Calculated properties

Formula  Case  Functional  Remark  Lowest principal value of the force dipole tensor at defect charge q = +2, Fermi level at the top of the valence band (positive when it dilates the crystal) [eV]  Second-largest principal value of the elastic dipole tensor P_ij at q = +2 with the Fermi level at the valence band edge (positive sign for expansion) [eV]  Maximum eigenvalue of the elastic dipole tensor P_ij for q = +2 and E_F = E_VBM (positive = expansive) [eV]
aluminum nitride  Mo(i), in the lowest-energy configuration along its migration path  HSE06  the supercell may bias an open shell's anisotropy; not checked against measurements  11.2  20.3  26.8